DFT results

crystal, symmetry, case, functional, remark, result
Ti2CrCoPt2Al2, P-4m2, -, PBEsol+DMFT, -, largest long-lived d-shell local moment in the paramagnetic state 0.797 μ_B; highest instantaneous on-site magnetic moment of the d electrons 1.906 μ_B
monoclinic In4Ga2Te3Se3, Cm, -, rVV10, -, ΔH_f -0.38 eV per atom
tetragonal Ca4Fe4P4CN3, I4mm, -, r2SCAN-L, -, ΔH_f -0.85 eV per atom
CrPd5Au6, Immm, "(001) surface, 6.0 Å film", r²SCAN, not the ground state, net magnetic moment μ 0.31 μB per atom